Calculated properties

At the r²SCAN+rVV10 level, tricarbonyl(cycloheptatriene)molybdenum adsorbed on a full inhibitor layer of trimethoxy(propyl)silane (bound by Si(nPr)(OMe)3 + H* → SiC5H13O2* + CH4O; 2.8 per nm²) on a-SiO2 slab with 4.1 surface OH per nm² (1.45 nm² surface unit cell) (remark: not checked against measurements; one patch of a glass that a learned potential made; the slab has a lower form) shows an energy change on adsorption of the intact molecule (negative if bound) of -0.60 eV.
At the HSE06 (relaxed in HSE06) level, fluorine incorporated in place of oxygen in an amorphous InGaZnO4 network quenched at 3 kelvin per picosecond (host O site with Ga/Zn/Zn/In neighbours originally at 1.85/1.97/2.14/2.21 Å) (remark: a learned potential made the glass; not checked against measurements; one site in one model; includes a lasting rearrangement of the glass) shows a charge-state transition level (-/+) under the CBM of -0.80 eV.
According to HISS, an O vacancy with added H near the interface of amorphous HfO2 on amorphous Al2O3 (0.1 Å into the amorphous Al2O3 from interface 1) (remark: one site in one model; shallow levels aren't counted; the passivant doesn't stay bonded at the defect; its depth differs with its charge) has a thermodynamically stable charge state with E_F at the valence band maximum of amorphous HfO2 of 3 e and a stable charge state at the CBM of amorphous HfO2 of -1 e.
According to r²SCAN+rVV10//rev-vdW-DF2, Ru(tmm)(CO)3 adsorbed on Ru(10-11) (tmm: trimethylenemethane) (remark: the same calculation in rev-vdW-DF2 missed its lab check on binding energies) has a ΔG of adsorption at 200 °C and a pressure of 10 Pa, harmonic adsorbate model of -3.57 eV, a ΔG of adsorption at 300 °C and a pressure of 10 Pa, harmonic adsorbate model of -3.26 eV and a ΔG of adsorption at 400 °C and a pressure of 10 Pa, harmonic adsorbate model of -2.95 eV.
At the r²SCAN+rVV10 level, a pseudomorphic Cu film on V(100) shows a lattice misfit of the film to the substrate, relative to the film's own fcc (100) (positive = film under tensile strain) of 18.2 % and a biaxial strain ε vs. bcc (100) at equal volume per atom (tensile > 0) of 5.3 %.
According to GGA-PBEsol, the band of the Si-H stretch of SiH bonded to three Si (5 modes per cell) at the reacting site before the step Si-H* + MoO2Cl2 → Si-MoO2Cl* + HCl on Si(110):H with one H on every atop site (1.3 nm² supercell) (remark: not checked against measurements; rough, from few k-points) has an I_IR per cell (in-plane, x + y) of 320 km/mol.
According to r²SCAN-D4/SMD//B3LYP-D4, neutral Ge–Si bond hydrolysis in Ge(OH)2F–SiH3 (SiGe cluster model) in water (in neat water with 3 additional explicit waters, associative route) (remark: this method missed its lab check; the change with temperature is unreliable; ωB97M-V's barriers for Ge and SiGe are far above those from measured etch rates) has a log10 of the per-bond transition state theory rate in s⁻¹ at 80 °C in pure H2O of -13.9 and a log10 of the per-bond transition state theory rate in s⁻¹ at 160 °C in pure H2O of -10.6.
According to r²SCAN+rVV10, HfCl4 adsorbed on a full inhibitor layer of butyltrihydroxysilane (bound by Si(nBu)(OH)3 → SiC4H11O3* + ½ H2; 5.4 per nm²), less one molecule per cell, on bare W(110) (1.48 nm² cell) (remark: the reference layer relaxed to a lower form) has a shortest chlorine–hydrogen distance, from the molecule to an inhibitor of 2.94 Å, a height of the precursor's Hf relative to the undisturbed layer's topmost non-H atom of 1.4 Å and a Bader charge of the adsorbate of -0.05 e.